PtS4Sn, nanosheet, uniaxial ε = +1% along the shortest lattice translation by GLLB-SC -> electron effective mass 0.55 m_0
CaHgOS (P6_3mc) by DFT (LDA) -> electron effective mass 0.15 m_0
Ge4HfN8Si (C2/m) by rev-vdW-DF2 -> electron effective mass 0.17 m_0
LuO3Y (P3m1) by LAK (remark: doubtful) -> electron effective mass 0.52 m_0
Se4SnTi (I-4) by GLLB-SC -> electron effective mass 0.60 m_0
Ti2ZrO6 (Immm), on the lattice of Hf2ZrO6 by DFT-PBEsol (remark: doubtful) -> electron effective mass 1.49 m_0
ordered GeSe0.5Te0.5, nanosheet, εyy = +2%, other strain components zero, y in-plane and ⊥ shortest lattice vector by r²SCAN+rVV10 -> electron effective mass 0.60 m_0
C5Si4Ti (R3m) by GFN1-xTB (tight binding) -> electron effective mass 1.43 m_0
Au2BiInO4 (P-3m1) by DFT-r2SCAN -> electron effective mass 0.47 m_0
BaHf2O6Sr (P4/mmm), (001)-plane biaxial strain: +1.6%, cell clamped out of plane by DFT-PBE -> electron effective mass 0.50 m_0
PtS2, sheet, +1% biaxial strain in its plane by GFN1-xTB (tight binding) -> electron effective mass 0.72 m_0
MgO, at a pressure of 6 GPa by DFT-r2SCAN -> electron effective mass 0.38 m_0